Computed values

| compound | theory | remark | inverse interface capacitance 1/C_i (ions relaxed) [m²/F] | ΔEOT (relaxed ions) [Å] |
|---|---|---|---|---|
| t-ZrO₂(001) on top of TiAl(110) | r2SCAN+rVV10 | an idealized interface; this method failed its lab check | -0.5 | -0.2 |